DFT results

formula; space group; functional; remark; formation energy [eV per atom]
KPrH₂ (potassium praseodymium hydride); No. 164; GGA-PBEsol; -; -0.17
intermetallic NiCu₂Al₅; No. 25; GGA-PBE; doubtful: it includes the strain energy of another functional's geometry; -0.17
BVC₂; No. 156; PW91; doubtful: it includes the strain energy of another functional's geometry; 0.38
intermetallic VRhCd₂; No. 225; GGA-PBE; doubtful; 0.28
Be₂MnV₂O₆ (beryllium manganese vanadium oxide); No. 58; PBE+U; -; -2.59
ordered PbGe₀.₆Si₀.₄; No. 8; GGA-PBE; -; 0.28
ordered Sn₀.₅Si₀.₅C; No. 187; r²SCAN+rVV10; -; 1.04
SnWSe4; P2/m; GGA-PBE; doubtful: it includes the strain energy of another functional's geometry; -0.26
PbCu2; I4/mmm; PBE+D3; doubtful: it includes the strain energy of another functional's geometry; 0.25
HfSnO4; R-3m; LAK; -; -2.77
PbGe₃ (lead germanide); No. 115; DFT-LDA; -; 0.15
CsMgBiH₆ (cesium magnesium bismuth hydride); No. 156; r²SCAN+D3(BJ); -; 0.07
TiSn3S3Se5; P3m1; DFT-LDA; doubtful: it includes the strain energy of another functional's geometry; -0.56
ordered Zr₀.₂₅Ti₀.₇₅O₂; No. 71; GGA-PBEsol; -; -3.21
intermetallic Fe₃Co₂Ni; No. 123; DFT-LDA; doubtful: it includes the strain energy of another functional's geometry; 0.06
RuTaNbO₆ (ruthenium tantalum niobium oxide); No. 12; GGA-PBE; doubtful: it includes the strain energy of another functional's geometry; -2.16
Ag₂PdPbO₄ (silver palladium lead oxide); No. 119; GGA-PBEsol; -; -0.36
Ta₆VSiC₄; No. 187; DFT-LDA; doubtful: it includes the strain energy of another functional's geometry; -0.48
intermetallic Ag₃Hg₃Sn₂; No. 25; PET-OMAD-S (machine-learned potential); -; 0.03
intermetallic NiPd; No. 166; PET-OMat-S (machine-learned potential); -; 0.05
intermetallic Ru₅Ir; No. 155; rSCAN; doubtful: it includes the strain energy of another functional's geometry; -0.04
Sr₂MgPb₂O₇ (strontium magnesium lead oxide); No. 113; SevenNet-0 (machine-learned potential); -; -1.81
zinc-blende Sn₀.₅Ge₀.₅; -; LDA+SOC; doubtful: it includes the strain energy of another functional's geometry; 0.03
Sn₂GeSe₃; No. 164; r²SCAN; doubtful: it includes the strain energy of another functional's geometry; -0.32
WSiC2; P3m1; GGA-PBEsol; -; 0.20
intermetallic Ni₃Au₃Sn₂; No. 6; GGA-PBE; doubtful: it includes the strain energy of another functional's geometry; -0.01
In2Al4P3As3; Cm; r²SCAN; -; -0.57
HfTa4W2C7; R3m; PET-OMat-S (machine-learned potential); -; -0.46
NbVAsP; No. 44; optB88-vdW; doubtful: it includes the strain energy of another functional's geometry; -0.66
ordered NbVW₀.₅Mo₀.₅; No. 12; SevenNet-0 (machine-learned potential); -; -0.11
Pt₃NiGe₂Si₂; No. 6; GGA-PBE; -; -0.50
Pb₃Si₂C₃; No. 6; PBE+SOC; doubtful: it includes the strain energy of another functional's geometry; 0.89